Simulation summary

Within r2SCAN, Mg₃ZnO₄ in No. 12 (under 3 GPa pressure) is found to have a maximum first-shell bond length around magnesium of 2.096 Å and a relative volume variation of -1.631 %.